DFT results

[r2SCAN-D4/SMD//B3LYP-D4] ring-opening reaction between aqueous HF₂⁻ and the strained-SiO₂ model compound SiF₂O(SiH₂O)₂ via Si–O scission at SiF₂-O, 3 further explicit waters, etchant at 1 mol/L, associative path (remark: this method missed its lab check; the change with temperature is unreliable): log10 of the Eyring rate constant per bond (s⁻¹) at 80 °C and 1 M etchant = 9.0
[HSE06] MgO (magnesium oxide), point defect Hf_Mg, in its lowest form at each charge (remark: not checked against measurements): relaxation volume at charge +2, Fermi level at the top of the valence band = 9.8 Å³, relaxation volume of the defect with charge +2, electron chemical potential at the CBM = 30.4 Å³, sensitivity of the defect formation energy to biaxial tensile strain in the (001) plane, charge state +2, electron chemical potential at the VBM = -138 meV/%, strain derivative of the defect formation energy under uniaxial tension along [110], charge state +2, Fermi level at the VBM = -66 meV/%
[r2SCAN-D4//ωB97X-D3(BJ)] gas-phase dissociative ionization e⁻ + Al(vinyl)Cl2 → Al(vinyl)Cl + Cl⁺ + 2 e⁻ (remark: not checked against measurements): 0 K thermochemical limit for the reaction = 18.07 eV
[RPBE//rev-vdW-DF2] CpH(ads) → Cp(ads) + H(ads) on Mo(111) (remark: not checked against measurements): ΔE_rxn (species adsorbed separately) = -0.80 eV